Task: estimate the linear response in r2SCAN result for Li2PdH2 (I4/mmm, No. 139).
Answer: electron-phonon coupling constant 0.15

Q: What does HSE06 give for Cs2GeSbAs (C2/m, No. 12)?
A: The theoretical minimum direct band gap is 1.46 eV.

Task: estimate the a learned potential, Reuss's bound at 300 K, on a structure that the potential relaxed and DFT didn't result for NaHoIn6 (Fm-3m, No. 225).
Answer: KR (300 K, MLIP) 44.5 GPa

Task: estimate the r2SCAN result for Li3Zn4TaSe8 (P-4, No. 81).
Answer: ρ_calc 4.78 g cm⁻³, formation energy with respect to competing phases 52 meV/atom and cohesive energy Ec 3.39 eV atom⁻¹

Task: estimate the r2SCAN result for LiPd2Sn (Fm-3m, No. 225).
Answer: ρ_calc 8.98 g cm⁻³, formation energy with respect to competing phases -62 meV/atom and total DOS at the Fermi energy 0.37 per eV per atom

Q: What does r2SCAN+rVV10 give for Pb(OH)Cl (C2/m, No. 12)?
A: The largest Brillouin scattering figure of merit n⁷p²/ρv is 433.9 10⁻⁹ m² s/kg, the pressure derivative of the average refractive index (dn/dP) is 21.16 10⁻³ per GPa, the maximum stress-optic coefficient is 23.03 per TPa and the maximum M2 (longitudinal acoustic mode) is 35.1 10⁻¹⁵ s³/kg.

Q: What does a learned potential, on a structure that the potential relaxed and DFT didn't give for MgAlAsO4 (Pnma)?
A: The volume of the MLFF-optimized structure without DFT optimization is 11.80 A^3/atom, the MLIP formation energy (MLIP-relaxed structure, no DFT relaxation) is -2.528 eV atom⁻¹ and the ΔE_MLIP vs. competing phases (MLIP-relaxed, not DFT-relaxed) is 157 meV/atom.

Q: What does r2SCAN give for SrNi3Cd5 (I4mm, No. 107)?
A: The ρ_calc is 7.86 g cm⁻³, the cohesive energy Ec is 2.38 eV atom⁻¹ and the total DOS at the Fermi energy is 0.613 per eV per atom.